First-principles data

## CoCp2 adsorbed on Si0.5Ge0.5(100), with OH on each dimer's Si and H on its Ge, on alternate sides of the row, 0.82 intact molecules per nm²
r2SCAN+rVV10 results
remark: one random arrangement of the alloy
q_ads (Bader, net): 0.05 e
shift in the local vacuum level above the surface upon adsorption: -0.36 eV
absolute value of the Hirshfeld magnetic moment on the adsorbate: 0.98 Bohr magnetons

## gallium phosphide GaP, Cl at the P position, neutral charge state, relaxed off-site Cl, defect density 1e20 cm^-3
r2SCAN + T-matrix and Boltzmann transport results
remark: this method missed its lab check; rough, as an atom is too loosely held to be harmonic
average phonon-defect scattering rate at 0.5 THz due to force-constant changes only: 0.18 ns⁻¹
average phonon-defect scattering rate at 1 THz due to force-constant changes only: 4.8 ns⁻¹
average phonon-defect scattering rate at 1.5 THz due to force-constant changes only: 120 ns⁻¹
average phonon-defect scattering rate at 2 THz due to force-constant changes only: 140 ns⁻¹
average phonon-defect scattering rate at 3 THz due to force-constant changes only: 77 ns⁻¹

## the gas-phase dissociative electron attachment e⁻ + Zr(SiMe3)(OMe)3 → Zr(OMe)3 + SiMe3⁻
PBE0-D3(BJ)//ωB97X-D3(BJ) results
remark: not checked against measurements
thermochemical threshold at 0 K: 1.74 eV

## Ga-Zn-O in the amorphous phase (Ga:Zn at. ratio 1:2), Zn atom (bonded to 4 O; 3.99 Å from the defect) at interstitial H (charge -1; as H on metal; nearest metals Zn at 1.6 Å, Zn at 1.8 Å, Ga at 3.2 Å, Ga at 3.4 Å and Zn at 3.5 Å)
DFT (r2SCAN) results
remark: not checked against measurements; a learned potential made the glass; usually not the lowest form at this charge; includes a lasting rearrangement of the glass; without the cell's charged background, about 0.2 eV higher per unit of positive charge; with the core hole its sign may differ
initial-state Zn 1s core-level shift (CLS) from the mean Zn binding energy in the defect-free film: 0.03 eV
initial-state ΔBE(Zn 1s) vs. the same atom without the defect: -0.06 eV

## monoclinic HfO2, Sn at the Hf position adjacent to N at the O position, most stable configuration of each charge state
hybrid DFT (HSE06) results
remark: its two charges lie on unlike sites or axes; not checked against measurements
(+/−) charge transition level above the VBM: 1.73 eV
pressure coefficient of ε(+1/-1) − E_V: 4 meV/GPa
pressure derivative of the (+1/-1) level depth below the conduction-band minimum: -3 meV/GPa

## the reaction Mo(CH2CHCH2)Cp(CO)2* + O* → Mo(CH2CHCH)Cp(CO)2* + OH* on Mo(110) precovered with 4.6 O per nm², 1.75 nm² cell
RPBE//rev-vdW-DF2 results
remark: the clean surface's cell may differ in width; it binds differently on the clean surface
TS energy shift, covered minus clean surface, gas-referenced: 0.65 eV

## clean (0001) surface of hexagonal La2O3, S atom (in C2H5S; bonded to C, and to 3 La of the surface) of reacted EtSH (split into C2H5S (on La) and H (on O)), areal coverage of 0.83 per square nanometer
HSE06 ΔSCF on r2SCAN+rVV10 geometries results
remark: its lab check passed, but had no case like this; other products may be lower; a little less sure, as it converged slowly
S 2p3/2 BE (vs. E_vac of the adsorbate-free surface, one-point calibration to experiment): 165.80 eV

## indium gallium zinc oxide InGaZnO4 (space group P2/m), Ga vacancy adjacent to Al at the Zn position, ordered cations, spin moment of 1 μB in the -1 charge state and 0 μB in the -2 charge state
DFT (r2SCAN) results
remark: one charge is never the lowest (negative U); the same atoms are lower as another defect; such barriers missed their lab check, and real ones can be far lower
ΔE_b for electron capture, q = -1 (classical, from potential energy curves along the configuration coordinate): 0.22 eV
Marcus electron-capture barrier, q = -1: 0.27 eV
E_b (Marcus), hole capture, q = -2: 0.03 eV

## elementary step HCOOH* → CHOH* + O* on CH2CHCH2-covered Ir(111) with 2.9 preadsorbed CH2CHCH2 per nm², surface cell area 1.03 nm²
r2SCAN+rVV10//rev-vdW-DF2 results
remark: not checked against measurements
energy change of the surface reaction, each species adsorbed on its own: 0.19 eV

## pristine Al(111), ordered monolayer of the phosphonic acid C8H19O3P (R-PO(OH)2 → RPO3* + H2, R = octyl), 4.84 × 10¹⁴ molecules/cm², 1 per cell
rev-vdW-DF2 results
remark: this kind of calculation missed its lab check; such tilts were far too large; the molecules pull a cation off the surface, and may etch it
θ_tilt of the chains (vs surface normal): 35 °

## isolated Rh atom adsorbed on bare α-SiO2(0001) terminated by Si–O–Si siloxane bridges
rev-vdW-DF2 results
remark: the same calculation in r2SCAN+rVV10 missed its lab check on metal adatoms; the adatom is metastable, as it's lower once it enters or rearranges the surface; functionals disagree on its spin
adatom adsorption energy, E_ads = E(slab+atom) − E(slab) − E(atom): -0.491 eV

## amorphous In-Ga-Zn-O (In:Ga:Zn = 10:1:1), O atom (bonded to 4 In; to 3 In without the defect; 3.15 Å from the defect) at interstitial H (charge -1; as a hydroxyl; nearest metals Ga at 2.4 Å, In at 2.6 Å, In at 2.7 Å, In at 2.7 Å and In at 3.2 Å)
DFT (r2SCAN) results
remark: such values missed their lab check; a learned potential made the glass; metals trap two of the electrons, and in HSE06 such forms are almost never as stable as charge +1; includes a lasting rearrangement of the glass
C_Q(¹⁷O): 1.78 MHz
electric field gradient asymmetry parameter: 0.48

## amorphous In-Zn oxide (In:Zn = 1:2), metal atom (of those within 4 Å) whose 1s level changes most at interstitial H (charge +1)
LAK ΔSCF on r2SCAN geometries results
remark: not checked against measurements; a learned potential made the glass; some sites include a lasting rearrangement of the glass
In 3d XPS BE shift variability between sites where the probed atom is In (1 SD, n = 6): 0.18 eV

## 4H-SiC, Si vacancy adjacent to P at the Si position, 4H polytype, charge -1, Cs symmetry, local vibrational mode: the 2nd highest of 2, mostly of atoms other than the defect's P, in a phonon gap
PBEsol at r2SCAN's lattice results
remark: its lab check passed, but had no case like this
mode frequency (harmonic): 716 1/cm

## MnCl2 (10-14) surface, reaction Mn(THF)* + THF(g) → Mn(THF)2* at a top Mn atom (originally bonded to 5 Cl), 1.58 nm² surface cell
r2SCAN+rVV10 results
remark: not checked against measurements; a state may be metastable
ΔE_uptake of the ligand: -0.52 eV

## bare ZrN(100), ordered monolayer of the phosphonic acid C18H39O3P (R-PO(OH)2 → RPO3H* + ½ H2, R = octadecyl), 3.18 molecules per nm², 1 per cell
r2SCAN+rVV10 on rev-vdW-DF2 geometries results
remark: not checked against measurements
energy change per molecule on reaction of the gas with the uncoated surface (negative if energy is released): -5.51 eV
φ (uncoated substrate): 2.28 eV